Calculated properties

Compound; Case; Method; Remark; I 3d5/2 binding energy (referenced to the Fermi level, calibrated to one measured line) [eV]
(111) face of TiN with NH filling all positions of the missing next nitrogen layer; "I atom (no bond to the surface; accepting 3 H bonds from N; one of 2 alike) of reacted SiH2I2 (split into SiH2 (on N) and 2 × I (with no bond to the surface)), adsorption density 1.08 nm⁻²"; PBEsol ΔSCF on r2SCAN+rVV10 geometries; "its lab check passed, but had no case like this; an idealized termination; other products may be lower; a charge-transfer final state, so the main line may lie higher"; 617.90